HSE06 on r²SCAN geometries gives a Ga atom (bonded to 4 O at 1.85 to 1.95 Å) in amorphous In-Ga-Zn oxide (In:Ga:Zn = 2:3:1) (defect-free, quenched sample 7) (remark: such values missed their lab check; a learned potential made the glass) a gallium-71 quadrupolar coupling C_Q of -26.3 MHz. HSE06 on r²SCAN geometries gives a Ga atom (with a share of the trapped electrons; neighbours O at 1.97, 2.00, 2.08 and 2.10 Å; nearest metal Ga at 2.52 Å; 1.55 Å from the defect) at an O vacancy with one H 2.2 Å away (charge -1; as H on metal; the missing O was bonded to 3 Ga; the metals nearest to the vacant site are Ga at 1.5 Å, Ga at 1.6 Å, Ga at 2.2 Å, In at 3.2 Å and Ga at 3.4 Å) in non-crystalline In-Ga oxide of metal composition In:Ga = 1:5 (remark: such values missed their lab check; a learned potential made the glass; metals trap two of the electrons, and in HSE06 such forms are almost never as stable as charge +1) a gallium-71 quadrupolar coupling C_Q of -13.2 MHz and an electric field gradient asymmetry parameter of 0.57. r²SCAN predicts that a Ga atom (bonded to 5 O; 3.44 Å from the defect) at an O vacancy (charge +2; the missing O was bonded to 1 In and 2 Ga; nearest metals Ga at 2.6 Å, In at 2.6 Å, Ga at 2.8 Å, Ga at 3.0 Å and Ga at 3.2 Å) in non-crystalline In–Ga–Zn oxide with [In]:[Ga]:[Zn] = 1:4:1 (remark: such values missed their lab check; a learned potential made the glass; the sign means little, as η is near 1) has a gallium-71 quadrupolar coupling C_Q of -15.3 MHz and an electric field gradient asymmetry parameter of 0.98. HSE06 on r²SCAN geometries predicts that a Ga atom (bonded to 4 O; 2.39 Å from the defect) at interstitial H (charge -1; as H on metal; nearest metals Ga at 1.5 Å, Ga at 2.4 Å, Ga at 2.6 Å, Ga at 3.0 Å and Ga at 3.1 Å) in amorphous Ga-Zn oxide (Ga:Zn = 5:1) (remark: such values missed their lab check; a learned potential made the glass; usually not the lowest form at this charge) has a gallium-71 quadrupolar coupling C_Q of -10.2 MHz.